DFT results

NaCaSb (P63/mmc) | r²SCAN+rVV10 | shear modulus 18 GPa | Young's modulus 47 GPa
rhombohedral BaThI6 (R-3) | r2SCAN | volume 50 Å³ per atom
monoclinic CsTlFe2Se4 (Cm) | r²SCAN+rVV10 | volume 28 Å³ per atom
cubic Ni6SiO8 (Fm-3m), double counting: following, kelvin: 600 | PBEsol+DMFT at 600 K, paramagnetic | gap of the paramagnet by DMFT 4.9 eV | paramagnet's largest lasting local moment along one axis by DMFT 1.9 μB | largest instantaneous local moment along one axis by DMFT 1.91 μB